Simulation summary

CoGa2Ru(110) surface (space group Fm-3m, #225), film 8.3 angstroms in thickness | HSE12s | calculated Eg: 0.00 eV